PET-MAD-S 1.6 (machine-learned potential) gives HfTiVN3 (P3m1) a cell volume per atom of 10.0 Å^3/atom.